Calculated properties

## Ca3Bi2Te6 in R-3m, compare: mixture
RPBE results
GGA-RPBE energy gap: 1.32 eV